| compound | space group | case | method | remark | result |
|---|---|---|---|---|---|
| interstitial N near the interface of HfO2/SiO2 on Si(001) (model 2) | - | 0.3 Å into the amorphous SiO2 from interface 3, the second interface of SiO2 with HfO2, bonded to 1 Hf + 1 O + 1 Si at charge 0, bonded to 1 O + 2 Si at charge -1 | HSE06 hybrid DFT | one site in one model; shallow levels aren't counted; its depth differs with its charge | stable defect charge state q from VBM to CBM of Si -1 e |
| lone O atom on free-standing monolayer h-BN with a four-atom defect hole consisting of one N site and its three neighbouring sites | - | - | r2SCAN+rVV10 | barely checked against measurements; bonds of the sheet break open | formation energy at the deepest site with ½ O₂ as reference -2.52 eV; ΔE_trap at the deepest site (relative to a pristine-sheet adatom, negative if trapped) -3.78 eV |
| bare a-Al₂O₃ | - | N atom (bonded to 2 C and Si, and to Al of the surface) of intact adsorbed SiMe3(NMe2), coverage 0.90 per nm² | HSE06 ΔSCF on r2SCAN+rVV10 geometries | not checked against measurements; one small patch, and a learned potential made the glass; at best metastable, as a reacted form is lower | N 1s core-level shift relative to N bonded to 2 C and one Si in gas-phase SiMe3(NMe2) 1.85 eV |
| amorphous GeS₂ network | - | one Kr atom, at one cell's lowest site, centred 3.19 Å from the nearest atom of the undisturbed glass, closest contact Kr to Ge 3.41 Å | r2SCAN+rVV10 | not checked against measurements; a learned potential made the glass | solution energy (relative to the free gas, negative if bound) -0.18 eV; zero-point correction to the dissolution energy 0.01 eV |
| hafnon (hafnium silicate) | - | nearest-neighbor F_O–P_Si pair, charge +1, spin 1/2, about Cs symmetry, nucleus: Si with 4 O at 1.62 to 1.65 Å, 2.71 Å from the atom with the most spin | r2SCAN on HSE06 geometries | this charge is never the stable one | Voronoi atomic spin population ρ 0.020 electrons |
| supported In_3 cluster on bare TiC(100) | - | lowest heaped or upright form | r2SCAN+rVV10 | - | closest In···In contact within the cluster 2.98 angstrom; min. distance to a surface carbon atom 2.24 angstrom; total Bader charge of the cluster 0.54 e; Hirshfeld-partitioned net spin moment on the supported cluster 0.5 Bohr magnetons; energy to detach the cluster from the support with its shape held frozen (positive if bound) 3.61 eV |
| amorphous mixed oxide of indium, gallium and zinc in the atomic proportions 1:3:6 | - | O atom (bonded to 2 Ga and 1 Zn; 3.05 Å from the defect) at an O vacancy holding one H (charge -1; as H on metal; the missing O was bonded to 1 In, 1 Ga and 2 Zn; nearest metals Zn at 1.9 Å, Zn at 2.0 Å, Ga at 2.0 Å, In at 2.2 Å and Zn at 2.8 Å) | r2SCAN meta-GGA | such values missed their lab check; a learned potential made the glass; it may ionize in a larger cell; metals trap two of the electrons, and in HSE06 such forms are almost never as stable as charge +1 | electric quadrupole coupling constant C_Q of the O-17 nucleus 5.35 MHz; quadrupolar asymmetry parameter η_Q 0.74 |
| interstitial H in amorphous In-Si oxide (In:Si = 14:1) | - | 152-atom sample no. 1 | r2SCAN + transition-state theory | a learned potential made the glass; the activation energy is too high, to judge by measurements on In-Ga-Zn oxides | log D (base 10, D in cm²/s) for the +1 charge state at 100 °C -18.8; log D (base 10, D in cm²/s) for the +1 charge state at 200 °C -15.1; log D (base 10, D in cm²/s) for the +1 charge state at 300 °C -12.7; log D (base 10, D in cm²/s) for the +1 charge state at 400 °C -11.0 |
| 4H-silicon carbide | P6₃mc, #186 | nearest-neighbor Ga_Si–Ga_Si pair, 4H polytype, charge -1, spin 1/2, on the hexagonal site of Si and the hexagonal site of Si, about Cs symmetry, nucleus: Si with 4 C at 1.85 to 1.90 Å, 3.56 Å from the atom with the most spin, mean of 2 alike | r2SCAN on HSE06 geometries | - | Voronoi atomic spin population ρ -0.001 electrons |
| α-cristobalite SiO2(101) with 4.9 single silanols per nm² | - | band of the bend of CH bonded to two C and Ir (mixed with the C-C stretch of CH2 bonded to two C; the 5th highest in wavenumber of 8 such; 2 modes per cell) at the reacting site after the step O-H* + Ir(EtCp)(cod) → O-Ir(cod)* + EtCpH (cod = 1,5-cyclooctadiene), 1.6 nm² cell | DFT (PBEsol) | such values missed their lab check in r2SCAN+rVV10; another conformer than in r2SCAN+rVV10; the product may have lower forms | harmonic vibrational frequency (intensity-weighted average) 962 cm^-1 |
| gallium arsenide | - | nearest-neighbor Si_As–Sn_Ga pair, charge 0, atom: As with 3 Ga at 2.45 to 2.47 Å and 1 Sn at 2.61 Å, 2.6 Å from the defect | HSE06 ΔSCF on r2SCAN geometries | such values missed their lab check; one k-point can split like atoms by about 0.3 eV | As 3d binding energy shift with respect to the pristine bulk 0.17 eV |
| amorphous mixed oxide of indium, gallium and zinc in the atomic proportions 3:1:1 | - | O atom (bonded to 4 In; 2.86 Å from the defect) at an O vacancy holding one H (charge -1; as H on metal; the missing O was bonded to 2 In, 1 Ga and 1 Zn; nearest metals Zn at 2.0 Å, Ga at 2.1 Å, In at 2.3 Å, In at 2.5 Å and In at 3.2 Å) | r2SCAN meta-GGA | such values missed their lab check; a learned potential made the glass; it may ionize in a larger cell; metals trap two of the electrons, and in HSE06 such forms are almost never as stable as charge +1 | electric quadrupole coupling constant C_Q of the O-17 nucleus 1.80 MHz; quadrupolar asymmetry parameter η_Q 0.21 |
| aluminum nitride | - | nearest-neighbor O_N–Si_Al pair, charge +1, spin 1/2, about Cs symmetry, nucleus: Si with 3 N at 1.78 Å, part of the defect and with the most spin | r2SCAN on HSE06 geometries | this charge is never the stable one; the isotropic part lacks core polarization | isotropic part of the ²⁹Si hyperfine tensor -927 MHz; b(²⁹Si) (A∥ = a + 2b) -60.1 MHz |
| the reaction AlClF2* → AlF2* + Cl* on Al-terminated Ni2Al3(10-11) | - | - | rev-vdW-DF2 | - | length of the breaking Al-Cl bond in the transition state 3.69 angstrom; ν‡ (magnitude of the imaginary frequency, fixed slab) 51 cm^-1; Q_ads^TS (Bader, net) -1.60 e; ΔE_ZPE‡ for the forward reaction -0.02 eV |
| Si(100)-2×1 saturated with coadsorbed OH and H (one pair per dimer, all OH on one side of the row) | - | reaction O-H* + Zr(NMe2)4 → O-Zr(NMe2)3* + HNMe2 (first ligand exchange), 1.18 nm² cell | r2SCAN+rVV10 | - | vibrational zero-point contribution to the adsorption energy ΔE_ads in the pre-reaction complex 0.00 eV |
| polar Pca2₁ phase of ZrO₂ with 3.12 cat.% Y and H on 1.56% of anion sites | - | stress-free, one quasi-random Zr31YO63H cell, uniform polarization reversal with oxygen crossing the cation planes, through Pbcm | DFT-LDA | the same calculation in r2SCAN+rVV10 missed its lab check; real films switch at far lower fields | ideal coercive field from the steepest point of the switching energy profile, forward 14.1 MV/cm; theoretical intrinsic coercivity from the steepest slope of the polarization-reversal path, backward 14.2 MV/cm |